* rock-salt PbTe (210): r2SCAN surface energy per unit area 0.3 J m-2
* InMgAgSe3 (#81): r2SCAN+rVV10 bulk modulus B 52 GPa